Simulation summary

We ran HSE06 at r²SCAN's lattice on the C(N)-Mg(B) associate in BN (boron nitride) (space group F-43m) (-1 charge state, C_3v configuration) and found that its mean C–B distance (defect C to 3 B neighbours) is 1.533 Å.